DFT results

At the r2SCAN level, Cs2NiAs2 (space group Cmcm) (elements: As and Ni) shows a lowest As–Ni antisite pair formation energy of 3.14 eV.